Calculated properties

Task: estimate the MACE-MPA-0 (machine-learned potential) result for CoNi3Fe2 (P3m1).
Answer: wavenumber of the lowest-lying optical phonon at the Brillouin zone centre (negative if imaginary) 67.57 cm⁻¹

Task: estimate the SevenNet-l3i5 (machine-learned potential) result for trigonal HfTi3Ge2 (P-3m1, no. 164).
Answer: wavenumber of the lowest-lying optical phonon at the Brillouin zone centre (negative if imaginary) 45.28 cm⁻¹

Task: estimate the PBEsol result for cubic Fe6Al2O (Fm-3m, no. 225).
Answer: wavenumber of the lowest-lying optical phonon at the Brillouin zone centre (negative if imaginary) 137.4 cm⁻¹

Task: estimate the PBEsol result for rhombohedral AlGaMgO4 (R3m, no. 160).
Answer: wavenumber of the lowest-lying optical phonon at the Brillouin zone centre (negative if imaginary) 129.5 cm⁻¹, mean high-frequency relative permittivity 3.520, long-wavelength index of refraction (isotropic average) 1.876 and optical birefringence (extraordinary minus ordinary) 0.002

Q: What does rVV10 give for orthorhombic Ba3BiAs4 (Immm, no. 71)?
A: The wavenumber of the lowest-lying optical phonon at the Brillouin zone centre (negative if imaginary) is 42.10 cm⁻¹.

Q: What does PBEsol give for Fe2Ni9Ge (P4/mmm)?
A: The wavenumber of the lowest-lying optical phonon at the Brillouin zone centre (negative if imaginary) is 109.5 cm⁻¹.

Task: estimate the rVV10 result for triclinic CH3N3O2Se (P-1, no. 2).
Answer: wavenumber of the lowest-lying optical phonon at the Brillouin zone centre (negative if imaginary) 51.36 cm⁻¹

Q: What does PET-OMat-S (machine-learned potential) give for TlMnOSe (P4/nmm)?
A: The wavenumber of the lowest-lying optical phonon at the Brillouin zone centre (negative if imaginary) is -48.81 cm⁻¹.

Q: What does PBEsol give for orthorhombic Pt3Ni3Mg2 (Pmmm, no. 47)?
A: The wavenumber of the lowest-lying optical phonon at the Brillouin zone centre (negative if imaginary) is 81.48 cm⁻¹.

Task: estimate the PET-OMat-S (machine-learned potential) result for tetragonal ThFe2Si2 (I4/mmm, no. 139) (-1.2% uniaxial strain parallel to [100]).
Answer: wavenumber of the lowest-lying optical phonon at the Brillouin zone centre (negative if imaginary) 129.4 cm⁻¹

Q: What does HSE06 give for Ta3WTi2C6 (P-3m1)?
A: The wavenumber of the lowest-lying optical phonon at the Brillouin zone centre (negative if imaginary) is 78.10 cm⁻¹.

Q: What does PET-MAD-S 1.6+D3(BJ) (machine-learned potential) give for rhombohedral Mg2Cd3Se3Te2 (R3m, no. 160)?
A: The wavenumber of the lowest-lying optical phonon at the Brillouin zone centre (negative if imaginary) is 24.33 cm⁻¹.

Q: What does PET-OMAD-S (machine-learned potential) give for MoPd3Te2Se6 (P1)?
A: The wavenumber of the lowest-lying optical phonon at the Brillouin zone centre (negative if imaginary) is 52.62 cm⁻¹.

Task: estimate the MACE-MPA-0 (machine-learned potential) result for hexagonal UNiSb (P6_3/mmc, no. 194).
Answer: wavenumber of the lowest-lying optical phonon at the Brillouin zone centre (negative if imaginary) -37.11 cm⁻¹

Task: estimate the PET-MAD-S 1.6 (machine-learned potential) result for Ti4Mo3 (Cm).
Answer: wavenumber of the lowest-lying optical phonon at the Brillouin zone centre (negative if imaginary) 121.4 cm⁻¹

Q: What does PET-OMat-S (machine-learned potential) give for Sn3Ge2SiN8 (R3m)?
A: The wavenumber of the lowest-lying optical phonon at the Brillouin zone centre (negative if imaginary) is 88.34 cm⁻¹.

Task: estimate the PBEsol result for rhombohedral Na2HgSnCl6 (R3, no. 146).
Answer: wavenumber of the lowest-lying optical phonon at the Brillouin zone centre (negative if imaginary) 52.11 cm⁻¹

Q: What does rVV10 give for C5H8BrIN2OTe (P-1)?
A: The wavenumber of the lowest-lying optical phonon at the Brillouin zone centre (negative if imaginary) is 32.09 cm⁻¹.

Task: estimate the rVV10 result for rhombohedral CH6F6N3As (R-3m, no. 166) (under an applied pressure of 3 GPa).
Answer: wavenumber of the lowest-lying optical phonon at the Brillouin zone centre (negative if imaginary) 75.41 cm⁻¹

Task: estimate the r²SCAN result for rutile MgF2 (biaxially strained by +1% in the (110) plane).
Answer: wavenumber of the lowest-lying optical phonon at the Brillouin zone centre (negative if imaginary) 90.99 cm⁻¹, mean high-frequency relative permittivity 1.949 and long-wavelength index of refraction (isotropic average) 1.396
Experiment gives unstrained MgF2 (rutile, P42/mnm) an electronic permittivity of 1.91 and a refractive index of 1.378.

Q: What does PET-OMAD-S (machine-learned potential) give for trigonal Sc6C (P-31m, no. 162)?
A: The wavenumber of the lowest-lying optical phonon at the Brillouin zone centre (negative if imaginary) is 125.1 cm⁻¹.

Q: What does PBEsol give for cubic AuSnSb (F-43m, no. 216)?
A: The wavenumber of the lowest-lying optical phonon at the Brillouin zone centre (negative if imaginary) is 93.43 cm⁻¹.

Q: What does PET-OMat-S (machine-learned potential) give for cubic Ta7Ru (Im-3m, no. 229)?
A: The wavenumber of the lowest-lying optical phonon at the Brillouin zone centre (negative if imaginary) is 78.04 cm⁻¹.

Task: estimate the MACE-MPA-0 (machine-learned potential) result for tetragonal Cu2BiScSe4 (I-42m, no. 121).
Answer: wavenumber of the lowest-lying optical phonon at the Brillouin zone centre (negative if imaginary) 10.54 cm⁻¹